Simulation summary

| compound | case | method | result |
|---|---|---|---|
| Br2 Co1 O3 Sb2 | 2D slab | HSE06 | EA 3.37 eV |
| CrB-type YGe | - | PET-OMat-S (machine-learned potential) | V/N 23.0 Å3/atom |